Crystal & Symmetry & Case & Functional & Remark & Result \\
\hline
Mo$_{6}$SnPt & Pm-3 & - & PBEsol+DMFT & - & calculated band gap 0.0 eV \\
Mg$_{2}$Pd$_{2}$Al & Immm & - & PET-OMat-S (machine-learned potential) & without LO-TO splitting & highest zone-center phonon frequency 356 cm⁻¹ \\
PbHgSnS$_{3}$ & P3m1 & - & vdW-DF2 & - & formation energy -0.4 eV per atom \\
Pd$_{3}$AgAu$_{2}$O$_{6}$ & P2/m & - & PBEsol+DMFT & - & largest lasting moment of a d shell in the paramagnet 0.048 μB; largest instantaneous moment of a d shell 0.855 μB; mass enhancement of the quasiparticles 1.031 \\
zinc-blende Si$_{0.5}$Ge$_{0.5}$ & F-43m & +2% (110) biaxial strain & Tersoff (force field) & - & energy relative to the unstrained cell 9.720 meV/atom; mean in-plane stress, positive in tension 3.545 GPa \\
Mg2SnZn2Te5 & Imm2 & on the lattice of Cd2SnZn2Te5 & r²SCAN & without LO-TO splitting & highest zone-center phonon frequency 269 cm⁻¹ \\
Ca4Co2NiPtN4 & Fmmm & - & r2SCAN+rVV10 & - & density of states within about 0.4 eV of the Fermi level 0.522 states/eV per atom \\
Ag$_{3}$PS$_{4}$ & Pmn2$_{1}$ & +1.5% (001) biaxial strain & r2SCAN+D3(BJ)-ATM & - & energy relative to the unstrained cell 2.543 meV/atom; mean in-plane stress, positive in tension 1.323 GPa \\
RbNaMgCl4 & I4mm & - & GGA-PBEsol & - & formation energy -1.9 eV per atom \\
Au4BP & P4/mmm & - & HSEsol & - & density of states within about 0.2 eV of the Fermi level 0.377 states/eV per atom \\
YZr$_{3}$ & Pmm2 & - & r²SCAN & - & formation energy 0.1 eV per atom \\
BeZnS$_{2}$ & P3m1 & -2% strain applied along the [1-100] axis & LDA & - & calculated smallest direct gap 2.900 eV \\
FePd & I41/amd & +1% biaxial strain in the (001) plane, other dimensions held & HSE & - & calculated band gap 0.0 eV \\
YCu2GeSi & I4mm & - & rMS-RPBEl & - & density of states within about 0.2 eV of the Fermi level 0.230 states/eV per atom \\
In$_{6}$NP$_{4}$As & P3m1 & P = 1 GPa & GFN1-xTB (tight binding) & without LO-TO splitting & highest zone-center phonon frequency 411 cm⁻¹ \\
Ni$_{5}$BiTe$_{2}$ & I4/mmm & - & LDA & - & calculated band gap 0.0 eV \\
MgHgS2 & R3m & - & PET-OMAD-S (machine-learned potential) & - & shear modulus (Hill average) 15.28 GPa; Young's modulus (Hill average) 42.08 GPa; energy relative to the P-4m2 structure 1.09 meV/atom; Poisson's ratio (Hill average) 0.377; longitudinal speed of sound in a polycrystal 3.920 km/s; transverse speed of sound in a polycrystal 1.743 km/s \\
KNa$_{2}$As & Fm-3m & - & LDA & - & hole mass (harmonic mean over directions) 0.204 m_e; shear modulus (Hill average) 16.84 GPa; Young's modulus (Hill average) 41.65 GPa; elastic constant C11 43.45 GPa; elastic constant C12 17.86 GPa \\
NaLuAs$_{2}$O$_{7}$ & C2 & same cell size and shape as NaScAs$_{2}$O$_{7}$ & optB88-vdW & - & calculated smallest direct gap 3.893 eV \\
RbNa$_{2}$CuO$_{2}$ & Pnnm & - & r²SCAN & - & mean electron effective mass 0.83 electron masses \\
VMoSi2C4 & P3m1 & - & WC & - & density of states within about 0.2 eV of the Fermi level 0.474 states/eV per atom \\
Zr2SnS2Se4 & P3m1 & +2.4% uniaxial strain along [11-20] & rVV10 & - & volume 26 Å³ per atom \\
CdZn4S4Se & Imm2 & - & optPBE-vdW & - & calculated band gap 1.4 eV \\
Al4InNAs4 & Imm2 & - & r²SCAN & - & density 4.261 g/cm³; mean distance to the nearest neighbour 2.258 Å; lattice constant a 3.935 Å; lattice constant b 19.41 Å; lattice constant c 5.475 Å; mean distance from In to its nearest neighbour 2.321 Å \\